DFT results

r²SCAN run on TiCrC (space group P-62m) finished: density of states within about 0.4 eV of the Fermi level = 0.362 states/eV per atom, spin polarisation near the Fermi level = -52.29 %, largest spin moment on one atom = 1.529 μB
HISS run on BaCaCuO3 (space group P-1), Rb atom occupying a Ba lattice site (Rb_Ba), 1/6 substitution finished: density of states within about 0.4 eV of the Fermi level = 0.077 states/eV per atom
r²SCAN run on Au6ZnCu (space group P4/mmm) finished: density of states within about 0.4 eV of the Fermi level = 0.301 states/eV per atom, energy of mixing from Au3Cu and Au3Zn in the Pm-3m structure = -2.851 meV/atom
BEEF-vdW run on Sc6SeS5 (space group C2/m), P substituting for S (site 2 of 3), 1 in 20 finished: density of states within about 0.4 eV of the Fermi level = 0.549 states/eV per atom
r²SCAN run on NbS (space group P3m1), Co atom occupying a Nb lattice site (Co_Nb), 1/18 substitution finished: density of states within about 0.4 eV of the Fermi level = 0.522 states/eV per atom
PBEsol run on CuAl2O4 (space group I41/amd), P substituting for Al, 1 in 8 finished: density of states within about 0.4 eV of the Fermi level = 0.423 states/eV per atom, spin polarisation near the Fermi level = -62.41 %, net spin moment of the cell = 2 μB, largest spin moment on one atom = 0.401 μB
rSCAN run on Ti5Al11 (space group Pmm2), Zn atom occupying an Al lattice site (Zn_Al) (site 2 of 11), x_Zn = 9.09% finished: density of states within about 0.4 eV of the Fermi level = 0.708 states/eV per atom
r2SCAN+SOC run on La2BiO2 (space group I4/mmm), Hf atom occupying a Bi lattice site (Hf_Bi), x_Hf = 11.1% finished: density of states within about 0.4 eV of the Fermi level = 0.246 states/eV per atom
PBEsol run on Ca5Sn2Sb (space group Fmmm), In atom occupying a Sn lattice site (In_Sn), 1/8 substitution finished: density of states within about 0.4 eV of the Fermi level = 0.414 states/eV per atom
PBEsol run on Hf5IrGa2 (space group Fmmm), Sc atom occupying a Hf lattice site (Sc_Hf) (6-fold site), 1/20 substitution finished: density of states within about 0.4 eV of the Fermi level = 1.002 states/eV per atom
SCAN+rVV10 run on LaPt3Al2 (space group Cmcm) finished: density of states within about 0.4 eV of the Fermi level = 0.439 states/eV per atom
optPBE-vdW run on MgAu2Al (space group I4/mmm) finished: density of states within about 0.4 eV of the Fermi level = 0.290 states/eV per atom